{"formula": "Sb3O4F", "sg": "P21/c", "case": "electrons", "xc": "r²SCAN with spin–orbit coupling", "maximum power factor divided by relaxation time at 300 K [×10¹⁰ W/(m K² s)]": 6.5, "maximum power factor divided by relaxation time at 600 K [×10¹⁰ W/(m K² s)]": 15, "maximum power factor divided by relaxation time at 900 K [×10¹⁰ W/(m K² s)]": 26}
{"formula": "AgInGeSe4", "sg": "I-4", "case": "at a temperature of 600 K", "xc": "r²SCAN+rVV10", "cutoff frequency for 50% of the phonon heat transport [cm^-1]": 24, "cutoff frequency for 90% of the phonon heat transport [cm^-1]": 50}